Computed values

Compound; Symmetry; System; Functional; Remark; Result
MoWRu6Ge8; R3; -; SCAN; -; density of states within about 0.4 eV of the Fermi energy 0.562 states/eV per atom
CuCo7Ta3Mo; P3m1, #156; -; DFT-PBEsol; -; "density of states within about 0.4 eV of the Fermi energy 1.393 states/eV per atom; spin polarisation in the vicinity of the Fermi level -11.39 %; largest local magnetic moment (spin contribution) 0.796 μ_B"
PbPt6Ta; Amm2, #38; biaxial ε∥ = -1%, (100) plane; HSE12; -; density of states within about 0.4 eV of the Fermi energy 0.325 states/eV per atom
Co8BC3; C2/m; spins ferromagnetic; HSE12; -; "density of states within about 0.4 eV of the Fermi energy 0.125 states/eV per atom; spin polarisation in the vicinity of the Fermi level -3.17 %; largest local magnetic moment (spin contribution) 1.379 μ_B"
Mg3Pb4S7; R-3m; at 6 GPa; DFT-PBEsol; -; density of states within about 0.4 eV of the Fermi energy 0.068 states/eV per atom
Ru4O5; Cmcm; -; DFT-r2SCAN; -; density of states within about 0.4 eV of the Fermi energy 0.727 states/eV per atom
MnPd8; I4/mmm; no spin; DFT (LDA); -; density of states within about 0.4 eV of the Fermi energy 1.790 states/eV per atom
LuNi6Se8; Fm-3m; -; r2SCAN-L; -; density of states within about 0.4 eV of the Fermi energy 0.726 states/eV per atom
Al3Rh8Mg4Si; Pm-3m, #221; -; DFT-PBEsol; doubtful; density of states within about 0.4 eV of the Fermi energy 0.264 states/eV per atom
Hf2RuAl3; P63/mmc; -; DFT-r2SCAN; -; density of states within about 0.4 eV of the Fermi energy 0.675 states/eV per atom
Zn2Pd8Sb; C2/m, #12; -; DFT-r2SCAN; -; density of states within about 0.4 eV of the Fermi energy 0.427 states/eV per atom
Mo3Cr3Si2; R-3, #148; -; OFR2; -; density of states within about 0.4 eV of the Fermi energy 0.613 states/eV per atom
TlAl5Zr12N6; P-62m, #189; -; vdW-DF2; -; density of states within about 0.4 eV of the Fermi energy 0.396 states/eV per atom
C2CuN2Se2; P21/c; on the lattice of C2HgN2Se2; HSE06+D3(BJ); -; "density of states within about 0.4 eV of the Fermi energy 0.132 states/eV per atom; spin polarisation in the vicinity of the Fermi level -96.21 %; largest local magnetic moment (spin contribution) 0.408 μ_B"
Ir2PtCoGe2Si6; Pm, #6; under biaxial strain of -3% in the (001) plane, other dimensions fixed; DFT-HSE06; -; "density of states within about 0.4 eV of the Fermi energy 0.211 states/eV per atom; elastic strain energy 34.62 meV/atom; average in-plane stress (tensile positive) -12.92 GPa"
Mn3FeCo2Ni6; Pmm2; -; DFT-PBEsol; -; "density of states within about 0.4 eV of the Fermi energy 1.233 states/eV per atom; spin polarisation in the vicinity of the Fermi level 16.05 %; largest local magnetic moment (spin contribution) 2.737 μ_B"
ordered WMo2Al0.5Ga0.5; P-1, #2; P-1 ordered phase; DFT-HSE06; -; density of states within about 0.4 eV of the Fermi energy 0.360 states/eV per atom
Co3Nb; R-3m, #166; -; DFT-r2SCAN; -; density of states within about 0.4 eV of the Fermi energy 0.897 states/eV per atom
1T-vanadium ditelluride; P-3m1, #164; moments aligned ferromagnetically; MS-PBEl; -; "density of states within about 0.4 eV of the Fermi energy 0.612 states/eV per atom; spin polarisation in the vicinity of the Fermi level 62.98 %; largest local magnetic moment (spin contribution) 1.512 μ_B"
NbHf3S8; R-3m, #166; -; TASK; -; density of states within about 0.4 eV of the Fermi energy 0.313 states/eV per atom
Ca2LaAg2Ga7; R-3m; on the lattice of Ca2LaAg2Al7; AM05; -; density of states within about 0.4 eV of the Fermi energy 0.385 states/eV per atom
CuCd5O6; P31m, #157; -; optB88-vdW+U; -; "density of states within about 0.4 eV of the Fermi energy 0.101 states/eV per atom; spin polarisation in the vicinity of the Fermi level -20.16 %; largest local magnetic moment (spin contribution) 0.744 μ_B"
BiIn2Au8; P-1, #2; biaxial ε∥ = +0.8%, (100) plane; DFT-PBEsol; -; "density of states within about 0.4 eV of the Fermi energy 0.320 states/eV per atom; elastic strain energy 0.724 meV/atom; average in-plane stress (tensile positive) 0.764 GPa"
Pb2AgCu3Te6; P1, #1; uniaxial [001] strain of +3%; DFT (LDA); -; density of states within about 0.4 eV of the Fermi energy 0.548 states/eV per atom